Computed values

Crystal  Case  Functional  Remark  Mean linear eigenstrain of the cell [%]  Lattice strain Δc/c₀ at zero stress [%]  Lattice strain perpendicular to the c axis upon cell relaxation [%]  Linear lattice strain per unit dopant concentration [Å3]  Calculated energy gap change attributable purely to doping-induced lattice strain [eV]
InAlP2:Sn (P-4m2, 12.5% of Al sites, [Sn] = 1.4×10²¹ cm⁻³)  ordered alloy phase, periodic dopants in the neutral charge state, lattice vectors of the r2SCAN-relaxed undoped host  DFT-r2SCAN  not checked against measurements  0.715  0.441  0.852  5.25  0.051